Computed values

| Crystal | Space group | System | Method | Remark | Result | experimental value |
|---|---|---|---|---|---|---|
| white tin (tin) | - | (301) slab | r2SCAN meta-GGA | perhaps lowered by a distortion | γ_surf 0.49 J/m^2 | Sn (I41/amd): mean surface energy = 0.68 J/m² (at the melting point) |
| grattarolaite (Fe₃O₇P) | - | - | HSE06 hybrid DFT | - | calculated minimum direct band gap 3.85 eV | - |
| Zn₃Ca₂Ge | #187 | - | r2SCAN+rVV10 | - | shear modulus of elasticity 36 GPa; modulus of elasticity 88 GPa | - |
| GaCoFe₃(001) surface | #8 | - | r2SCAN meta-GGA | - | γ_surf 2.08 J/m^2 | - |
| AlCd₂CuSe₄ | #121 | - | HSE06 hybrid DFT | - | calculated band gap Eg 1.81 eV | - |
| SnTi₃O₈ | #71 | - | HSE06 hybrid DFT | - | minimum direct CB1–CB2 splitting near the CBM (HSE06, up to 5 eV) 0.18 eV | - |
| ZrOTe | #129 | neutral oxygen vacancy (V_O) | r2SCAN meta-GGA | - | M_tot(with vacancy) − M_tot(pristine) 0.00 μ_B | - |
| SnBa₃N | #194 | - | r2SCAN meta-GGA | - | theoretical density 5.22 g/cm³; formation energy ΔEcp relative to the most competing phases 12 meV per atom; atomisation energy per atom 3.57 eV atom⁻¹; density of states at the Fermi level 0.63 per eV per atom | - |
| PtRh₅ | #65 | - | r2SCAN meta-GGA | - | theoretical density 14.05 g/cm³; formation energy ΔEcp relative to the most competing phases 0 meV per atom; atomisation energy per atom 5.50 eV atom⁻¹; density of states at the Fermi level 1.35 per eV per atom | - |
| Cs2W(O2)4 | P21/c | - | G₀W₀@r2SCAN | - | calculated Eg^QP (G₀W₀) 5.49 eV | - |
| WTi₃₅ | #187 | - | r2SCAN, harmonic | - | r2SCAN wavenumber of the lowest Γ-point optical phonon (negative when imaginary) -59 cm-1; max. phonon frequency at q = 0 (r2SCAN, without NAC) 294 cm-1; r2SCAN frequency of the softest cell-doubling mode (imaginary shown as negative) -47 cm-1; r2SCAN imaginary soft-mode frequency (most negative value, 0 if none) -59 cm-1; highest frequency in the r²SCAN phonon dispersion 294 cm-1 | - |
| 2H-CuScO2 | P63/mmc | - | r2SCAN meta-GGA | - | E_f -2.59 eV atom⁻¹ | - |
| La₅Te₅S₂(001) surface | #12 | - | r2SCAN+rVV10 | - | γ_surf 0.65 J/m^2 | - |
| Sr₈Li | #139 | - | r2SCAN meta-GGA | - | maximum atomic magnetic moment μ_max 0.05 μ_B; μ_0M_s 0.00 T; magnitude of the spin polarization at the Fermi level 0.00 % | - |
| kalininite (zinc thiochromite) | - | - | r2SCAN, by a search for non-collinear orders | - | net magnetic moment (non-collinear calculation) 0.00 μB per formula unit | - |
| GaNiFe₆N₂(100) surface | #225 | - | r2SCAN meta-GGA | - | ΔE_O* (r2SCAN) -0.74 eV; ΔE_N* (r2SCAN) -0.54 eV; nitrogen adsorption energy minus oxygen adsorption energy with the r2SCAN meta-GGA functional 0.202 eV | - |